r2SCAN predicts that cubic ZrRuIrGa (F$\bar{4}$3m) has an avg. Bader charge (Zr) of 1.71 e, an avg. Bader charge (Ru) of -0.72 e, an avg. Bader charge (Ir) of -1.44 e and an avg. Bader charge (Ga) of 0.45 e.
r2SCAN predicts that monoclinic Hf$_{2}$Fe$_{2}$Si$_{2}$C (C2/m) has an avg. Bader charge (Hf) of 1.73 e, an avg. Bader charge (Fe) of -0.35 e, an avg. Bader charge (Si) of -0.61 e and an avg. Bader charge (C) of -1.54 e.